Simulation summary

- W2Co6AlCu3 in #107: DFT (PBEsol) mixing energy relative to WCo3Al2 and WCo3Cu2 in the P4/mmm structure 1.871 meV atom⁻¹, Poisson's ratio ν_H in the Hill approximation 0.308, longitudinal sound speed in the polycrystalline material 5.591 km s⁻¹, transverse sound velocity v_t of the polycrystalline aggregate 2.944 km s⁻¹, Debye temperature from elastic wave velocities 433.0 K